Fe4Co3NiB4 (Amm2) | MS1 (remark: doubtful: it includes the strain energy of another functional's geometry) | formation energy -0.22 eV per atom
NbCo2Fe (#123) | DFT-r2SCAN (remark: not the ground state; doubtful: it relaxed to a cell whose proportions differ from the given one's by over 8%) | formation energy -0.14 eV per atom
GdZn2SiGe (#123) | MACE-MPA-0 (machine-learned potential) | formation energy -0.38 eV per atom
HfRh4Ag2Si (#123) | DFT-PBEsol | formation energy -0.40 eV per atom